{"compound": "monoclinic hafnium oxide", "system": "complex formed by Mg substituting for Hf and C substituting for O, lowest formation energy configuration for each q", "method": "DD-r2SCAN", "remark": "the supercell may bias an open shell's anisotropy; not checked against measurements", "dE_f/dε_∥ ((001) biaxial strain, tension positive, charge state +1, EF = E_VBM) [meV/%]": 20, "strain derivative of the defect formation energy under uniaxial tension along [100], charge state +1, Fermi level at the VBM [meV/%]": -51}
{"compound": "isolated Si⁰–Tc⁰ atom pair", "system": "lowest state found, E(AB) − E(A) − E(B)", "method": "scalar-relativistic PBE0", "remark": "not checked against measurements", "E_int at R = 1.8 Å [eV]": -1.817, "E_int at R = 2 Å [eV]": -3.378}